Calculated properties

Q: What does rev-vdW-DF2 give for Ru(tmm)(CO)3 adsorbed on Ru(10-15) precovered with 2.4 tmm per nm² (1.69 nm² cell, tmm: trimethylenemethane) (remark: a ligand is bound by another atom than usual)?
A: The Ru-O bond length within the adsorbate is 2.33 Å.